DFT results

- KCaI₃ [R3c]: r²SCAN+rVV10 formation energy -1.76 eV per atom
- NaTl4 [Immm]: r2SCAN meta-GGA formation energy -0.06 eV per atom